Calculated properties

r2SCAN+rVV10 run on geikielite (MgTiO3), (0001) surface plane finished: surface energy σ = 1.40 J/m²
DFT (r2SCAN) run on half-Heusler ScAuSn (111) surface (F-43m, no. 216) (remark: may be polar) finished: surface energy σ = 1.35 J/m²
DFT (r2SCAN) run on Ti4MoRe5 (P4/mmm), (215) surface finished: surface energy σ = 3.28 J/m²
r2SCAN+rVV10 run on cubic In7AlP8 (110) surface (F-43m, no. 216) finished: surface energy σ = 0.87 J/m²
DFT (r2SCAN) run on monoclinic CaMo5O8 (012) surface (P21/c, no. 14) finished: surface energy σ = 2.08 J/m²
r2SCAN+rVV10 run on ZrSnSe4 (P-3m1), (0001) surface finished: surface energy σ = 0.15 J/m²
DFT (r2SCAN) run on orthorhombic Mg2ZnS3 (010) surface (Cmc21, no. 36) finished: surface energy σ = 0.58 J/m²
r2SCAN+rVV10 run on Pb2GeTeSe2 (P3m1), (10-12) surface finished: surface energy σ = 0.35 J/m²
r2SCAN+rVV10 run on orthorhombic Dy3TlS (101) surface (Pnma, no. 62) finished: surface energy σ = 1.26 J/m²
DFT (r2SCAN) run on monoclinic ZnInGeAs3 (010) surface (Cm, no. 8) finished: surface energy σ = 0.60 J/m²
r2SCAN+rVV10 run on rhombohedral TiW7 (0001) surface (R-3m, no. 166) finished: surface energy σ = 3.91 J/m²
DFT (r2SCAN) run on orthorhombic ScSi (010) surface (Pnma, no. 62) finished: surface energy σ = 1.42 J/m²
r2SCAN+rVV10 run on double perovskite Ba2MgWO6 (100) surface finished: surface energy σ = 1.52 J/m²
DFT (r2SCAN) run on Hf2TcAl (Fm-3m), (110) surface finished: surface energy σ = 1.92 J/m²
DFT (r2SCAN) run on tetragonal BeCdSn2As4 (100) surface (I-4, no. 82) finished: surface energy σ = 0.81 J/m²
DFT (r2SCAN) run on tetragonal V2B (103) surface (I4/mcm, no. 140) finished: surface energy σ = 3.62 J/m²
r2SCAN+rVV10 run on trigonal Tl6TeS2 (0001) surface (P31m, no. 157) finished: surface energy σ = 0.21 J/m²
DFT (r2SCAN) run on monoclinic Sc5HfN5 (010) surface (C2/m, no. 12) finished: surface energy σ = 1.38 J/m²
DFT (r2SCAN) run on rhombohedral ScNbNi2Ge2 (01-12) surface (R3m, no. 160), non-spin-polarized finished: surface energy σ = 2.02 J/m²
DFT (r2SCAN) run on cubic Sr3Ni4In4 (110) surface (I-43m, no. 217), non-spin-polarized finished: surface energy σ = 0.82 J/m²
r2SCAN+rVV10 run on alpha-Al2O3 (11-23) surface finished: surface energy σ = 2.40 J/m² [lab value: Al2O3 (R-3c): mean surface energy = 1 J/m² (from equilibrium with liquid nickel, sessile drop)]
DFT (r2SCAN) run on cubic Sm4IrTl (110) surface (F-43m, no. 216) finished: surface energy σ = 1.08 J/m²
DFT (r2SCAN) run on trigonal Nb4W2Mo3 (11-20) surface (P-3m1, no. 164) finished: surface energy σ = 2.86 J/m²
DFT (r2SCAN) run on tetragonal Ag2MgGeO4 (100) surface (I-4, no. 82) finished: surface energy σ = 1.00 J/m²